Computed values

At the DFT (r2SCAN) level, AlB2-type titanium diboride shows a percent change of axes for 1 percent of volume (a) of 0.29 and a percent change of axes for 1 percent of volume (c) of 0.42.

At the DFT (r2SCAN) level, Zn2SnSiAs4 (I-4) shows a percent change of axes for 1 percent of volume (a) of 0.34 and a percent change of axes for 1 percent of volume (c) of 0.32.

According to DFT (r2SCAN), HoCo3B2 (#191) has a percent change of axes for 1 percent of volume (a) of 0.32 and a percent change of axes for 1 percent of volume (c) of 0.36.

At the r²SCAN+rVV10 level, MgCdGe2As4 (#82) shows a percent change of axes for 1 percent of volume (a) of 0.29 and a percent change of axes for 1 percent of volume (c) of 0.42.

At the DFT (r2SCAN) level, ZnAlON (#26) shows a percent change of axes for 1 percent of volume (a) of 0.33, a percent change of axes for 1 percent of volume (b) of 0.35 and a percent change of axes for 1 percent of volume (c) of 0.32.

According to DFT (r2SCAN), Zr6CuBi2 (#189) has a percent change of axes for 1 percent of volume (a) of 0.29 and a percent change of axes for 1 percent of volume (c) of 0.42.

At the r²SCAN+rVV10 level, La3TiSb5 (#193) shows a percent change of axes for 1 percent of volume (a) of 0.32 and a percent change of axes for 1 percent of volume (c) of 0.35.

At the r²SCAN+rVV10 level, chalcopyrite copper aluminum ditelluride shows a percent change of axes for 1 percent of volume (a) of 0.34 and a percent change of axes for 1 percent of volume (c) of 0.32.

According to DFT (r2SCAN), BaMg2Ge2 (I4/mmm) has a percent change of axes for 1 percent of volume (a) of 0.29 and a percent change of axes for 1 percent of volume (c) of 0.42.

According to DFT (r2SCAN), V2CAs MAX phase has a percent change of axes for 1 percent of volume (a) of 0.36 and a percent change of axes for 1 percent of volume (c) of 0.29.

According to DFT (r2SCAN), MnSn2 (manganese distannide) (#140) has a percent change of axes for 1 percent of volume (a) of 0.32 and a percent change of axes for 1 percent of volume (c) of 0.36.

At the DFT (r2SCAN) level, Mg8ZnN6 (#193) shows a percent change of axes for 1 percent of volume (a) of 0.30 and a percent change of axes for 1 percent of volume (c) of 0.39.

According to DFT (r2SCAN), ilmenite-type MgGeO3 (R-3) has a percent change of axes for 1 percent of volume (a) of 0.28 and a percent change of axes for 1 percent of volume (c) of 0.43.

According to r²SCAN+rVV10, C10H14B2Cl4MnN2O4 (#2) has a percent change of axes for 1 percent of volume (a) of 0.46, a percent change of axes for 1 percent of volume (b) of 0.16 and a percent change of axes for 1 percent of volume (c) of 0.22.

According to DFT (r2SCAN), Hf2Al (#140) has a percent change of axes for 1 percent of volume (a) of 0.37 and a percent change of axes for 1 percent of volume (c) of 0.26.

According to DFT (r2SCAN), MnCo4Al5 (#123) has a percent change of axes for 1 percent of volume (a) of 0.35 and a percent change of axes for 1 percent of volume (c) of 0.31.

According to DFT (r2SCAN), ZrIn2 (#141) has a percent change of axes for 1 percent of volume (a) of 0.33 and a percent change of axes for 1 percent of volume (c) of 0.35.

According to DFT (r2SCAN), Li2Si3O7 (Pbcm) has a percent change of axes for 1 percent of volume (a) of 0.40, a percent change of axes for 1 percent of volume (b) of 0.38 and a percent change of axes for 1 percent of volume (c) of 0.22.

At the DFT (r2SCAN) level, NbCoB2 (Pnma) shows a percent change of axes for 1 percent of volume (a) of 0.36, a percent change of axes for 1 percent of volume (b) of 0.31 and a percent change of axes for 1 percent of volume (c) of 0.33.

According to DFT (r2SCAN), YbCdSn (#189) has a percent change of axes for 1 percent of volume (a) of 0.36 and a percent change of axes for 1 percent of volume (c) of 0.28.

At the r²SCAN+rVV10 level, CdZn4Te4S (Imm2) shows a percent change of axes for 1 percent of volume (a) of 0.34, a percent change of axes for 1 percent of volume (b) of 0.34 and a percent change of axes for 1 percent of volume (c) of 0.32.

According to r²SCAN+U, CrVO4-type TiPO4 (Cmcm) has a percent change of axes for 1 percent of volume (a) of 0.01, a percent change of axes for 1 percent of volume (b) of 0.40 and a percent change of axes for 1 percent of volume (c) of 0.59.

According to DFT (r2SCAN), apatite-type Ba10(PO4)6S has a percent change of axes for 1 percent of volume (a) of 0.37 and a percent change of axes for 1 percent of volume (c) of 0.27.

According to DFT (r2SCAN), NdAg2Ge2 (#139) has a percent change of axes for 1 percent of volume (a) of 0.35 and a percent change of axes for 1 percent of volume (c) of 0.30.

According to DFT (r2SCAN), Fe5Si (#164) has a percent change of axes for 1 percent of volume (a) of 0.36 and a percent change of axes for 1 percent of volume (c) of 0.28.

At the DFT (r2SCAN) level, Gd2Si2O7 (gadolinium pyrosilicate) (#14) shows a percent change of axes for 1 percent of volume (a) of 0.27, a percent change of axes for 1 percent of volume (b) of 0.40 and a percent change of axes for 1 percent of volume (c) of 0.44.

At the r²SCAN+rVV10 level, W7MoSe16 (#187) shows a percent change of axes for 1 percent of volume (a) of 0.13 and a percent change of axes for 1 percent of volume (c) of 0.75.

According to DFT (r2SCAN), Ag2BeSnS4 (#82) has a percent change of axes for 1 percent of volume (a) of 0.28 and a percent change of axes for 1 percent of volume (c) of 0.44.

According to DFT (r2SCAN), Ni4Ge3Si (P21/m) has a percent change of axes for 1 percent of volume (a) of 0.23, a percent change of axes for 1 percent of volume (b) of 0.34 and a percent change of axes for 1 percent of volume (c) of 0.43.

At the DFT (r2SCAN) level, Mo5B2P (I4/mcm) shows a percent change of axes for 1 percent of volume (a) of 0.30 and a percent change of axes for 1 percent of volume (c) of 0.41.

According to DFT (r2SCAN), Cu2GaAlSe2S2 (#5) has a percent change of axes for 1 percent of volume (a) of 0.34, a percent change of axes for 1 percent of volume (b) of 0.30 and a percent change of axes for 1 percent of volume (c) of 0.35.

At the DFT (r2SCAN) level, monoclinic GaAlO3 (C2/m) shows a percent change of axes for 1 percent of volume (a) of 0.42, a percent change of axes for 1 percent of volume (b) of 0.33 and a percent change of axes for 1 percent of volume (c) of 0.27.